DFT results

| formula | symmetry | case | method | remark | result |
|---|---|---|---|---|---|
| hydroxylated α-Al₂O₃(0001), with 15.3 bridging OH per nm² | - | reaction O-H* + TaF5 → O-TaF4* + HF (first ligand exchange), 1.37 nm² supercell | r2SCAN+rVV10 | charges from the smooth valence density | QTAIM charge on the reacting H atom at the transition state 0.70 e; QTAIM charge on the reacting Ta atom at the transition state 3.15 e; QTAIM charge on the reacting F atom at the transition state -0.76 e |
| free-standing (001) slab of polar orthorhombic (Pca21) ZrO₂ with 6 cation layers | - | polar c axis, F⁻ adsorption on the positive face and F-for-O substitution on the negative face, 1 of each per 27 Å² surface cell | r2SCAN+rVV10 | not checked against measurements; rough, as the bare film leaves this phase | energy change relative to the clean slab per surface charge pair added, with HF uptake and H₂O release (negative if favourable) -1.760 eV |
| elemental ruthenium | No. 194 | cleavage fracture on a (0001) plane decorated with Pd_Ru substitutional defects, palladium sheet concentration 3.95/nm², equivalent to 1 in every 4 primitive planar cells, neutral supercell, split at an interlayer distance of 2.13 Å and then relaxed, Pd on the exposed face | r2SCAN meta-GGA | - | work function Φ (of the face with Pd) 4.98 eV |
| YAl₃N₄ | No. 8 | Pb_{Al} defect, ordered compound, not a random alloy, Wyckoff site 2a, 4 × N at d_avg = 1.96 Å | HSE06 hybrid DFT | - | d_min(Pb–N), q = -3 2.42 angstrom; distance of the Pb atom from the lattice site, charge -3 0.48 angstrom |
| unsupported (1̄11) nanosheet comprising 6 cationic layers of m-Hf₀.₅Zr₀.₅O₂ (P21/c) | - | alternating Hf and Zr planes, 2 H₂O adsorbed per 44 Å² cell on each surface | LDA on r2SCAN+rVV10 geometries | the same calculation in r2SCAN+rVV10 missed its lab check | E_surf (mean of both faces, relative to the crystal and free H2O at 0 K) 0.12 J/m2; total-energy change on adsorption per H₂O added to the pristine slab (negative if stabilizing) -1.681 eV |
| •N≡Ga2Al dangling bond with an added H, near the interface of Si₃N₄ on polar-face Al₀.₂₅Ga₀.₇₅N | - | 1.0 Å into the Al₀.₂₅Ga₀.₇₅N from its (0001̄) nitrogen-face interface with Si₃N₄ (interface 2) | r2SCAN meta-GGA | one site in one model; the defect moves or rebonds away from this site; a lower structure may be missing; not checked against measurements | energy released on binding a free H atom with the Fermi level in the middle of the Al₀.₂₅Ga₀.₇₅N band gap 3.28 eV; energy released on binding a free H atom with the Fermi level at the bottom of the Al₀.₂₅Ga₀.₇₅N conduction band 1.83 eV |
| H interstitial in 3:1:2 (In:Al:Zn) amorphous In-Al-Zn oxide | - | -1 charge state, H–In bond lengths 1.82 Å and 1.90 Å, shortest H···O distance 2.31 Å | r2SCAN meta-GGA | a learned potential made the glass; this method's wavenumbers just missed their lab check | harmonic ν_max of H 1806 cm-1; Bader atomic charge of H -0.46 e |
| substitutional tungsten (W_Zn) with additional hydrogen near the a-HfO₂/a-InGaZn₄O₇ heterointerface | - | within non-crystalline InGaZn₄O₇, 2.7 Å from interface no. 1 | r2SCAN meta-GGA | one site in one model; includes a wider rearrangement of the stack; an unsure charge correction; its depth differs with its charge; not checked against measurements | Eb(H) referenced to H interstitial 5.8 Å inside a-InGaZn₄O₇, bound > 0, EF = EV of a-InGaZn₄O₇ -0.02 eV; binding energy versus interstitial H 5.8 Å into amorphous InGaZn₄O₇, positive if bound, EF at the center of the a-InGaZn₄O₇ band gap -0.02 eV; Eb(H) referenced to H interstitial 5.8 Å inside a-InGaZn₄O₇, bound > 0, EF = EC of a-InGaZn₄O₇ -0.02 eV |